Computed values

We ran r2SCAN+rVV10 on the reaction HfCp(OMe)3 → Hf(C5H5)(OMe)2* + OMe* (HfCp(OMe)3 = (cyclopentadienyl)trimethoxohafnium) at a full inhibitor layer of bis(dimethylamino)dimethylsilane (bound by SiMe2(NMe2)2 → SiC6H17N2* + ½ H2; 1.9 per nm²) on clean (0001) surface of ruthenium (A = 1.57 nm² per cell) (remark: the inhibitors move aside, over an unknown barrier) and found that its atoms-in-molecules (AIM) charge of the reacting Ru atom at the transition state is 0.16 e, its atoms-in-molecules (AIM) charge of the reacting Hf atom at the transition state is 2.47 e and its atoms-in-molecules (AIM) charge of the reacting O atom at the transition state is -1.16 e.